## CH3C(O)CHC(CH2)O adsorbed on Si-terminated IrSi(011) (axes b < a < c) precovered with 2.5 OH per nm², 1.57 nm² cell
rev-vdW-DF2 results
nearest surface Si distance from adsorbate C: 1.93 Å
nearest surface Ir distance from adsorbate C: 2.19 Å
nearest surface Si distance from adsorbate O: 1.69 Å
max. C-C bond length (adsorbate): 1.52 Å
longest C–O bond in the adsorbed species: 1.46 Å

## CH3CCH2 adsorbate on a Ni/Si-terminated NiSi(010) slab (bulk axes b < a < c)
rev-vdW-DF2 results
nearest surface Si distance from adsorbate C: 1.84 Å
nearest surface Ni distance from adsorbate C: 2.14 Å
longest C–H bond in the adsorbed species: 1.11 Å
intramolecular C–C bond length of the adsorbed species: 1.51 Å

## CH3 adsorbed on Si-terminated C54-TiSi2(111) precovered with 10.3 CH3 per nm², 1.36 nm² cell
rev-vdW-DF2 results
remark: the surface itself rearranges; the layer rearranges into a lower form than its reference; the layer has a lower arrangement that the search missed; may include a further rebuilding of the surface
nearest surface Si distance from adsorbate C: 1.94 Å
nearest surface Ti distance from adsorbate C: 2.63 Å
nearest surface Ti distance from adsorbate H: 2.14 Å
longest C–H bond in the adsorbed species: 1.12 Å